First-principles data

We ran optB88-vdW//rev-vdW-DF2 on the reaction Rh(CH2CHCCH2)(Cp)* → Rh(Cp)* + CH2CHCCH2* on Rh(211) (remark: this method puts whole depositions too far uphill) and found that its ΔE_r (each adsorbed species calculated separately) is -0.19 eV.

We ran DFT-r2SCAN on a peroxo species hosting self-trapped holes (charge state +2) in the amorphous phase of InGaZnO4 (in a few-Å radius around an O site at the VB edge, original nearest neighbors Ga 1.87 Å, Zn 1.94 Å, Zn 2.07 Å) (remark: a learned potential made the glass; not checked against measurements, and a related check on crystals missed; a single hole may be bound too weakly; one site in one model) and found that its (+2/+1) charge transition level below the CBM is 1.30 eV and its (+2/+1) charge transition level above the VBM is 0.06 eV.

When the reaction SiH4(g) + H* → SiH3* + H2(g) (exchange with a surface group; the molecule's Si atom gives one of its own H atoms to the leaving group, and takes the surface's) at a surface Ge atom on hydrogen-passivated germanium (110) surface (cell cross-section 1.36 nm² parallel to the surface) is calculated with r2SCAN+rVV10 (remark: not checked against measurements), the precursor-state adsorption energy before reaction (negative = bound) is -0.13 eV, the energy of reaction between isolated reactants and isolated products is -0.23 eV, the product-complex energy relative to the separated reactants (products adsorbed, not yet desorbed) is -0.26 eV and the E_des (product) is 0.03 eV.

When S on O's site next to interstitial H in monoclinic HfO2 (space group P21/c) (charge +1, at a 3-fold site of O, C1 symmetry, local vibrational mode: the 2nd highest of 2, a bend or wag of H across its bond to O) is calculated with RPBE at r2SCAN's lattice, the harmonic frequency is 875 1/cm.

When Ag on the Ni site at the (110) twin boundary in MnP-type NiSi (1.47 solute atoms/nm²) is calculated with RPBE (remark: not checked against measurements), the segregation energy relative to the equivalent site in bulk NiSi (negative if bound), most stable site is -0.37 eV.

When CoSi2 (space group Fm-3m, cubic) (fluorite structure, [111] tension superimposed on a constant hydrostatic tension of 2 GPa, other stress components relaxed, stress and strain relative to the hydrostatic state) is calculated with DFT-r2SCAN (remark: the structure may change to another form before the highest stress), the smallest Christoffel matrix eigenvalue ρv² over all directions at 17.5% tensile strain is 32.4 GPa and the smallest Christoffel matrix eigenvalue ρv² over all directions at 22.5% tensile strain is 32.4 GPa.

We ran DFT-r2SCAN on an O atom (bonded to 1 In, 1 Ga and 2 Zn at 1.85 to 2.47 Å) in amorphous InGaZnO_x (In/Ga/Zn molar ratio 5/1/3) (defect-free, melt-quenched sample 2) (remark: such values missed their lab check; a learned potential made the glass) and found that its NQCC C_Q for ¹⁷O is -4.43 MHz and its EFG asymmetry parameter η is 0.66.

We ran DFT-r2SCAN on a substitutional C impurity at the N site complexed with a substitutional Ge impurity at the Si site (C_N–Ge_Si) in β-Si3N4 (charge -1, C1 symmetry, local vibrational mode: the only one) and found that its harmonic vibrational frequency shift on substituting ¹³C for the defect's ¹²C is -34.7 1/cm.

We ran unimolecular rate theory on CCSD(T)//PBE0-D3(BJ) on gaseous CH3N(CH3)CCH (10 Pa partial pressure, N2 buffer gas at 100 Pa) (remark: the same calculation in ωB97M-V missed its lab check on main-group rates; faster routes may be missing) and found that its upper bound on the total one-step unimolecular decomposition rate constant, as log10(k/s⁻¹), at 100 °C is -20.1, its upper bound on the total one-step unimolecular decomposition rate constant, as log10(k/s⁻¹), at 200 °C is -11.9, its upper bound on the total one-step unimolecular decomposition rate constant, as log10(k/s⁻¹), at 300 °C is -6.5, its upper bound on the total one-step unimolecular decomposition rate constant, as log10(k/s⁻¹), at 400 °C is -2.9 and its temperature giving an upper bound of 0.01 s⁻¹ on the total first-order rate constant for one-step unimolecular decomposition is 430 °C.

We ran B3LYP-D4/C-PCM on the transition state in the aqueous cleavage of the Al-N bond of Al(OH)2(H2O)-NHAl(OH)2(H2O) (a cluster model of AlN) by OH⁻ (3 further explicit waters, etchant at 1 mol/L, hydrolysis; at this point: Al-N breaks) and found that its Al-N bond distance (bond to the leaving group) is 2.892 Å and its absolute value of the imaginary frequency is 131 1/cm.

We ran rev-vdW-DF2 on IrO* → Ir* + O* on Ir(211) (remark: this method puts whole depositions too far uphill) and found that its ΔE_r (each adsorbed species calculated separately) is 0.11 eV.

We ran r2SCAN+rVV10 on substitutional Re on the W site with an adjacent H adatom in freestanding single-layer 2H-WSe2 (remark: the same atoms are lower as another defect; such values missed their lab check) and found that its (+2/+1) charge transition level above the VBM is -0.30 eV, its (+2/+1) charge transition level below the CBM is 2.00 eV, its vacuum-aligned ε(+2/+1) is -5.64 eV, its (+1/0) charge transition level above the VBM is 0.26 eV, its (+1/0) charge transition level below the CBM is 1.44 eV and its vacuum-aligned ε(+1/0) is -5.08 eV.

When the mean line of the regular Mo atoms inside the monolayer MoS2 in a stack of amorphous SiO2 on monolayer MoS2 is calculated with HSE06 ΔSCF on HSE06+D3(BJ) geometries (remark: one small model of the interface), the core-level Mo 3d5/2 binding energy (from the valence band maximum of monolayer MoS2, calibrated to one measured line) is 228.38 eV.

When the gas-phase reaction Ge(SiH3)4 → Ge(SiH3)3 + SiH3 is calculated with a collision-limit estimate on CCSD(T)//PBE0-D3(BJ) (remark: not checked against measurements), the log₁₀ of the upper-bound high-pressure-limit rate coefficient in s⁻¹ at 200 °C is -12.9, the log₁₀ of the upper-bound high-pressure-limit rate coefficient in s⁻¹ at 300 °C is -7.3 and the log₁₀ of the upper-bound high-pressure-limit rate coefficient in s⁻¹ at 400 °C is -3.4.

We ran harmonic transition-state theory on optB88-vdW//rev-vdW-DF2 on Ti(NH3)Cl(ad) → Ti(HCl)(NH2)(ad) on TiN(100) (N/Ti-terminated) (remark: the same calculation in rev-vdW-DF2 missed its lab check on barriers) and found that its log10(k_f/s⁻¹) at 200 °C is -5.1, its log10(k_f/s⁻¹) at 300 °C is -1.9, its log10(k_f/s⁻¹) at 400 °C is 0.4 and its log10(k_rev/s⁻¹) at 300 °C is 10.1.

We ran DFT-r2SCAN on a substitutional O impurity at the C site complexed with a substitutional O impurity at the C site (O_C–O_C) in 4H-SiC (4H, q = +2, C1 defect symmetry) and found that its mean O–Si distance over 3 neighbors of the defect O with the shorter nearest-Si distance is 1.808 Å, its average distance to 3 neighbouring Si atoms from the defect O whose closest Si is further away is 1.859 Å and its net integrated spin magnetization is 0 Bohr magnetons.